Compound; Case; Theory; Remark; Result
freestanding (100)-oriented monoclinic Hf0.5Zr0.5O2 (P21/c) thin film with a thickness of 6 cation layers; Hf and Zr in alternate planes, with 1 NH3 taken up on each face per 27 Å² cell; one-shot HSE06 on r2SCAN+rVV10 orbitals and geometries; not checked against measurements; "surface energy (mean of both faces, relative to the crystal and free NH3 at 0 K) 0.9 J/m^2; relative energy ΔE taking the bulk m-phase (P21/c) and isolated NH3 at 0 K as zero 261.1 meV per cation; E_ads per NH3 on the clean slab (negative if exothermic) -1.375 eV"
a free-standing (001) film of 6 cation layers cut from tetragonal (P42/nmc) HfO2; indexed on a 3.6 × 3.6 × 5.2 Å cell, at +1.5% biaxial strain, bare; one-shot HSE06 on r2SCAN+rVV10 orbitals and geometries; "not checked against measurements; it may have no barrier to the lower form; only metastable"; "surface energy (mean of both faces, relative to the equally strained crystal) 1.2 J/m^2; total energy minus that of the strain-free bulk P21/c structure 508.3 meV per cation"
freestanding (-111)-oriented monoclinic ZrO2 (P21/c) thin film with a thickness of 3 cation layers; in-plane lattice relaxed, with areas as cut, bare; r2SCAN on r2SCAN+rVV10 geometries; not checked against measurements; "surface energy (mean of both faces) 1.1 J/m^2; energy with respect to the bulk monoclinic (P21/c) phase 510.7 meV per cation; absolute vacuum-level difference between the two surfaces 0.00 eV"